Computed values

Crystal & Space group & Theory & Longest distance from Te to its first shell of neighbours [Å] \\
\hline
InTeS & #63 & PBEsol & 2.970 \\